DFT results

With DD-PBE0 on HSE06 geometries, we obtain for an In substitutional adjacent to an In substitutional in silicon-I (charge -1, spin 1/2, about D3d symmetry, nucleus: Si with 4 Si at 2.34 to 2.37 Å, 3.71 Å from the atom with the most spin, mean of 6 alike) (remark: the isotropic part lacks core polarization) a ²⁹Si isotropic hyperfine coupling constant of -17.3 MHz and an axial component b of the ²⁹Si hyperfine tensor (A∥ = a + 2b) of -2.94 MHz.